Computed values

Task: estimate the HSE06 result for IrMo8Nb4Rh3 (Cm, monoclinic) (+3% biaxial strain in the (001) plane, other dimensions held).
Answer: computed band gap Eg 0.0 eV